MgHfCo4 in F-43m
functional: DFT-PBE
total magnetic moment per atom: 0.61 Bohr magnetons per atom

Fe3GeMg2 in R-3m, no. 166
functional: DFT-PBE
total magnetic moment per atom: 0.00 Bohr magnetons per atom

F7Fe2K3 in I4/mmm, no. 139
functional: r2SCAN+U
total magnetic moment per atom: 0.00 Bohr magnetons per atom

Sb(ClO2)Cl2 in C2/c
functional: r2SCAN+D4
total magnetic moment per atom: 0.00 Bohr magnetons per atom